Simulation summary

At the PBEsol level, Ba3Ti2S7 (space group I4/mmm, tetragonal) shows a lowest zone-center optical phonon frequency (negative if imaginary) of 16.97 cm⁻¹.
At the SOGGA level, BeCdO2 (space group I-42d, tetragonal) (at 6 GPa) shows a computed E_g^dir of 1.562 eV.